| crystal | symmetry | case | functional | remark | surface formation energy [J/m2] |
|---|---|---|---|---|---|
| Ni2CoSi6 | Immm | (100)-oriented surface, 3.8 Å thick film | MACE-MPA-0 (machine-learned potential) | - | 1.40 |
| MoNb | Pm-3m | (110)-oriented surface, 11.4 Å thick film | PBEsol | doubtful: it includes the strain energy of another functional's geometry | 2.87 |
| TiB | Pnma | (010) surface, 7.6 Å film | PBE | doubtful: it includes the strain energy of another functional's geometry | 3.15 |
| InAlO3 | R3c | (11-20)-oriented surface, 7.7 Å thick film | PBEsol | - | 1.41 |
| NiPtZr2 | Amm2 | (010)-oriented surface, 6.7 Å thick film | vdW-DF-cx | doubtful: it includes the strain energy of another functional's geometry | 2.29 |
| NiSi | Pmmn | (001)-oriented surface, 18.7 Å thick film | MACE-MPA-0 (machine-learned potential) | doubtful | 1.90 |
| low-cristobalite GaPO4 | - | (110)-oriented surface, 14.5 Å thick film | LDA | - | 0.95 |
| PdAgLi2 | Fm-3m | (110)-oriented surface, 4.2 Å thick film | LDA | - | 0.94 |
| C11b WSi2 | - | (101)-oriented surface, 6.0 Å thick film | PBE | - | 2.20 |
| Al2AgNi | R3m | (11-20)-oriented surface, 5.7 Å thick film | PBE | - | 1.10 |
| Al6As5P | P31m | (10-10) surface, 6.0 Å film | PET-MAD-S 1.6 (machine-learned potential) | - | 0.81 |
| B11 ZrAg | P4/nmm | (100) surface, 3.4 Å film | LDA | doubtful: it includes the strain energy of another functional's geometry | 1.89 |